Simulation summary

Ba2Sn2Sb2As [C2/m, No. 12] was studied in r²SCAN+rVV10, where its volume per atom equals 33.6 A^3/atom.
Ca3RuIn3Sn2 [P-62m, No. 189] was studied in r2SCAN, where its volume per atom equals 25.2 A^3/atom.
Y3In2Al [P4/mmm, No. 123] was studied in r2SCAN, where its volume per atom equals 25.4 A^3/atom.
Within r²SCAN+U, Mg9Fe3Al8Si12O48 [P1, No. 1] is found to have a volume per atom of 9.4 A^3/atom.
La7Os4C9 [C2/m, No. 12] was studied in r2SCAN, where its volume per atom equals 18.3 A^3/atom.
Within r²SCAN+rVV10, CsBaNbO4 [P21/m, No. 11] is found to have a volume per atom of 23.0 A^3/atom.
Sc5Bi3 [Pnma, No. 62] was studied in r2SCAN, where its volume per atom equals 24.7 A^3/atom.
Within r²SCAN+U, RbCe2Cl6 [C2/c, No. 15] is found to have a volume per atom of 34.6 A^3/atom.
Within r2SCAN, Sc4FeIn [C2/c, No. 15] is found to have a volume per atom of 22.3 A^3/atom.
LuTi2Ga4 [I4/mmm, No. 139] was studied in r2SCAN, where its volume per atom equals 17.2 A^3/atom.
Within r²SCAN+rVV10, Ba2InSbS5 [Cmc21, No. 36] is found to have a volume per atom of 26.8 A^3/atom.
Within r2SCAN, Sr2PtSn2 [C2/m, No. 12] is found to have a volume per atom of 28.7 A^3/atom.